Calculated properties

| Compound | Functional | Remark | Dissociation energy at 0 K [eV] |
|---|---|---|---|
| reaction MoO2FCl⁺(g) → MoO2Cl⁺(g) + F(g) | ωB97M-V//ωB97X-D3(BJ) | not checked against measurements | 3.05 |
| loss of H2O⁺ from gaseous GaH3(OH2)⁺ to leave neutral GaH3 | ωB97M-V//ωB97X-D3(BJ) | not checked against measurements | 3.72 |
| reaction IrO(OH)⁺(g) → Ir(OH)⁺(g) + O(g) | ωB97M-V//ωB97X-D3(BJ) | not checked against measurements; unsure, as CCSD(T) disagrees | 4.59 |
| gas-phase dissociation GaMe2(NHtBu)⁺ → GaMe2⁺ + NHtBu | ωB97M-V//ωB97X-D3(BJ) | not checked against measurements | 1.92 |